Simulation summary

According to PBEsol, rhombohedral Co3In2Te2 (space group No. 166) has a ρ of 8.630 g/cm3, a mean distance to the closest neighbouring atom of 2.538 angstrom, a unit-cell parameter a of 5.391 angstrom, a lattice parameter c of 15.18 angstrom and an average of the 3 shortest interatomic distances from the Te site of 2.421 angstrom.